Calculated properties

Crystal	Space group	Case	Method	Result
InAl₂Sb₃	Pm, no. 6	neutral Va_In defect (site 2 of 2), supercell of 24 atoms	SCAN	calculated largest spacing between adjacent energy levels near the Fermi level 0.700 eV; calculated E_LUMO − E_HOMO 0.000 eV
La5PSb4	I4/mmm	(001) surface, 15.9 Å film	DFT-r2SCAN	electronic DOS in a window of about ±0.2 eV centered on the Fermi energy 0.086 states/eV per atom
Co₂ZnSi	Cmmm, no. 65	-	DFT-HSE06	compression modulus 210 GPa
Ti₆VRh₅	C2/m, no. 12	Au_Rh defect (next to 4 Rh, 8 Ti and 2 V), substituted fraction x = 1/15	r2SCAN+rVV10	electronic DOS in a window of about ±0.4 eV centered on the Fermi energy 0.868 states/eV per atom
Sc₆ZnTe₂(101̄0) slab	P6̄2m, no. 189	13.3 Å thick film	HISS	electronic DOS in a window of about ±0.2 eV centered on the Fermi energy 0.646 states/eV per atom
AsP	P3m1, no. 156	-	r2SCAN+D3(BJ)	cell parameter a 3.437 Å; cell length c 4.441 Å; D_calc 3.870 g/cc; mean nearest-neighbour distance 2.369 Å; mean layer spacing 4.441 Å
BaRh₂In(112̄0) slab	R3̄m, no. 166	9.2 Å thick film	DFT-r2SCAN	calculated band gap 0.00 eV
copper germanium telluride (Cu₂GeTe₃)	Cm, no. 8	Pb_Ge defect, substituted fraction x = 1/5	r2SCAN+SOC	electronic DOS in a window of about ±0.4 eV centered on the Fermi energy 0.237 states/eV per atom
Ba2SrCl6	P-62m	S substituting for Cl (12-fold site), 1 in 36	DFT-PBEsol	substitution energy 3.34 eV
Ti₁₀B₅CSi₄	Pm, no. 6	-	DFT-r2SCAN	V/N 13.3 A^3/atom
Pt₃NiCuAl₇	Amm2, no. 38	neutral Va_Pt defect (next to 7 Al and 1 Ni), supercell of 24 atoms	mBEEF	electronic DOS in a window of about ±0.4 eV centered on the Fermi energy 0.385 states/eV per atom
Pt₅PdCu₄	P4/mmm, no. 123	-	MACE-MPA-0 (machine-learned potential)	formation energy per atom -0.12 eV/atom